First-principles data

Fe$_2$OCl$_4$ (P$\bar{1}$) by DFT-r2SCAN → lead of parallel spins over the best other order -260 meV per magnetic atom
SrAcMnFeO$_6$ (F$\bar{4}$3m) by r²SCAN+U → lead of parallel spins over the best other order 10 meV per magnetic atom
Fe-Ni-Ir-Pt compound Fe$_2$NiIrPt (Cm) by DFT-r2SCAN → lead of parallel spins over the best other order 34 meV per magnetic atom
potassium copper oxide (KCu$_3$O$_4$) (P4/mmm) by r²SCAN+rVV10 → lead of parallel spins over the best other order -98 meV per magnetic atom
Sr2TiReO6 (I4/m) by DFT-r2SCAN → lead of parallel spins over the best other order -207 meV per magnetic atom
LiMnWCl6 (P312) by r²SCAN+U (remark: the magnetic order is undecided) → lead of parallel spins over the best other order -8 meV per magnetic atom
nickel molybdenum oxide (NiMo$_2$O$_7$) (R$\bar{3}$) by r²SCAN+U (remark: the magnetic order is undecided) → lead of parallel spins over the best other order 0.0 meV per magnetic atom
titanium iron arsenide (TiFeAs) (I4/mmm) by DFT-r2SCAN (remark: the magnetic order is undecided) → lead of parallel spins over the best other order 3 meV per magnetic atom
manganese iridium arsenide (MnIrAs) (Pnma) by DFT-r2SCAN → lead of parallel spins over the best other order 48 meV per magnetic atom
Mn$_3$Cu$_3$GeAs$_2$ (P$\bar{6}$2m) by DFT-r2SCAN → lead of parallel spins over the best other order -150 meV per magnetic atom
sodium manganese arsenide (Na$_2$Mn$_5$As$_4$) (R$\bar{3}$m) by DFT-r2SCAN (remark: the magnetic order is undecided) → lead of parallel spins over the best other order -315 meV per magnetic atom
CuMn2F6 (P21/c) by DFT-r2SCAN → lead of parallel spins over the best other order -2 meV per magnetic atom